DFT results

According to r2SCAN+rVV10, the reaction B-O + HCl → B-Cl + H-O of one molecule with one B-O bond in borosilicate glass (Si30B8O72 model, Si:B = 15:4) (single site chosen for a low-energy product: bond length 1.37 Å, B under attack with 3 O neighbors, departing O with 2 B neighbors and a bond angle of 130°) (remark: not checked against measurements; the glass is a bond-switching model) has an initial-state energy (molecule next to the bond) referenced to the free gas and the bare glass of -0.43 eV.